B₂AsP (P4̄m2, tetragonal), neutral As_B, 32-atom supercell, elemental reference states / r2SCAN+rVV10 (remark: doubtful: it includes the strain energy of another functional's geometry) / formation enthalpy: 4.4 eV
GaAu₆Mg₅ (Immm, orthorhombic) / r²SCAN / cell length a: 4.628 Å / unit cell dimension b: 6.436 Å / unit-cell edge length c: 13.91 Å / density: 11.01 g cm⁻³ / average nearest-neighbor distance: 2.790 Å / minimum interatomic distance: 2.764 Å
HgCd₂Mg₂Te₅(100) (Imm2, orthorhombic), film thickness 9.2 Å / HSE06 / computed smallest valence-to-conduction band gap at the same k-point: 2.405 eV
Al₈P₅Bi₃ (Pm, monoclinic) / r²SCAN (remark: doubtful: the gap is so narrow that the bands may be inverted) / CBM effective mass: 0.26 m_e